First-principles data

Within PBEsol+D3, ordered Cs0.75K0.25Au (Pm-3m) is found to have a hole eff. mass (directional harmonic avg.) of 0.255 m_e. Within GGA-PBEsol, Ba3Al2WO9 (P-3m1) (remark: doubtful) is found to have a hole eff. mass (directional harmonic avg.) of 1.284 m_e. SnPbMg2Se4 (P2/m) was studied in WC, where its hole eff. mass (directional harmonic avg.) equals 0.225 m_e. Within r2SCAN meta-GGA, GaTlFr2Cl6 (Fm-3m) is found to have a hole eff. mass (directional harmonic avg.) of 0.766 m_e. Within SOGGA, Na3K3Sb2AsH3 (R3) is found to have a hole eff. mass (directional harmonic avg.) of 0.707 m_e. Within HSE06 hybrid DFT, MoBaO4 (Cmcm) (remark: doubtful) is found to have a hole eff. mass (directional harmonic avg.) of 5.328 m_e. Within GGA-PBEsol, PbB2HfSe6 (R-3) is found to have a hole eff. mass (directional harmonic avg.) of 0.479 m_e, a Hill-averaged shear modulus GH of 19.74 GPa, an aggregate Young's modulus Y (VRH) of 52.37 GPa, an elastic stiffness c11 of 103.1 GPa and an elastic stiffness c12 of 46.82 GPa. Within WC, Y2In2AlN5 (R-3m) is found to have a hole eff. mass (directional harmonic avg.) of 0.625 m_e. Within r2SCAN meta-GGA, AlGaInN3 (P63mc) is found to have a hole eff. mass (directional harmonic avg.) of 0.528 m_e. Al2InLaN4 (I-4) was studied in r2SCAN meta-GGA (remark: doubtful), where its hole eff. mass (directional harmonic avg.) equals 1.458 m_e. BeZnTeS (Cm) was studied in GLLB-SC (remark: doubtful), where its hole eff. mass (directional harmonic avg.) equals 0.349 m_e. LuNaCs2I6 (Fm-3m) was studied in r2SCAN meta-GGA (remark: doubtful), where its hole eff. mass (directional harmonic avg.) equals 1.021 m_e. Within GGA-PBEsol, AlAuHf (F-43m) (remark: doubtful) is found to have a hole eff. mass (directional harmonic avg.) of 1.086 m_e. Within DFT-LDA, GaLi2NaI4 (I4/mmm) is found to have a hole eff. mass (directional harmonic avg.) of 0.224 m_e, a Hill-averaged shear modulus GH of 12.89 GPa, an aggregate Young's modulus Y (VRH) of 32.70 GPa, an elastic stiffness c11 of 54.03 GPa, an elastic stiffness c12 of 8.08 GPa and an elastic stiffness c13 of 8.66 GPa. Within GGA-PBEsol, ordered Ba0.75Ca0.25Te (P4/mmm) is found to have a hole eff. mass (directional harmonic avg.) of 0.361 m_e, a Hill-averaged shear modulus GH of 18.68 GPa, an aggregate Young's modulus Y (VRH) of 47.24 GPa, an elastic stiffness c11 of 56.72 GPa and an elastic stiffness c12 of 33.27 GPa. Within HSE06 hybrid DFT, HgZn3Sr4As4 (P1) is found to have a hole eff. mass (directional harmonic avg.) of 0.708 m_e. Within r²SCAN+rVV10, BeCaSi2As4 (I-4) is found to have a hole eff. mass (directional harmonic avg.) of 0.850 m_e. SnGa3AlAs2Se (Cm) was studied in optB86b-vdW (remark: doubtful), where its hole eff. mass (directional harmonic avg.) equals 0.205 m_e. Within r2SCAN meta-GGA, RhKSe2 (R-3m) is found to have a hole eff. mass (directional harmonic avg.) of 1.242 m_e. IrTeCl (P3m1) was studied in r²SCAN+D3(BJ), where its hole eff. mass (directional harmonic avg.) equals 1.003 m_e. BiScS3 (R3c) was studied in GGA-PBEsol, where its hole eff. mass (directional harmonic avg.) equals 0.932 m_e, its Hill-averaged shear modulus GH equals 25.01 GPa, its aggregate Young's modulus Y (VRH) equals 66.72 GPa, its elastic stiffness c11 equals 104.4 GPa and its elastic stiffness c12 equals 60.19 GPa. AlInSc2N4 (Cmmm) was studied in rMS-RPBEl, where its hole eff. mass (directional harmonic avg.) equals 0.319 m_e. Within AM05, YBO2Se (Cmc21) (remark: doubtful) is found to have a hole eff. mass (directional harmonic avg.) of 0.701 m_e. CaBa2Na3P2Sb (Amm2) was studied in GGA-PBEsol, where its hole eff. mass (directional harmonic avg.) equals 0.387 m_e, its Hill-averaged shear modulus GH equals 24.77 GPa, its aggregate Young's modulus Y (VRH) equals 60.30 GPa, its frequency of the highest optical mode at Γ in the computed cell equals 219.1 1/cm, its excess enthalpy over a mechanical mixture of P-62m Na3Ba3P2Sb and P-62m Na3Ca3P2Sb equals 6.722 meV per atom and its Hill-averaged Poisson ratio equals 0.217.